Q: What does DFT-r2SCAN give for cleavage on the (110) plane of TiO<sub>2</sub> [I4<sub>1</sub>/amd, tetragonal] (anatase structure, cut between atomic planes 1.34 Å apart, with Ti and O outermost on both sides) (remark: not checked against measurements)?
A: The rigid W<sub>sep</sub> (both faces together, unrelaxed) is 4.81 J/m², the peak tensile stress in unrelaxed cleavage is 33.5 GPa, the opening displacement at peak traction is 0.53 Å and the rigid decohesion energy per bond crossing the cleavage plane is 1.92 eV.

Task: estimate the DFT-r2SCAN result for cleavage on the (111) plane of CuZn [Pm-3m, cubic] (cleaved between atomic layers 0.84 Å apart, one surface Zn-terminated and the other Cu-terminated) (remark: not checked against measurements).
Answer: rigid W<sub>sep</sub> (both faces together, unrelaxed) 3.60 J/m², peak tensile stress in unrelaxed cleavage 19.5 GPa, opening displacement at peak traction 0.6 Å and rigid decohesion energy per bond crossing the cleavage plane 0.28 eV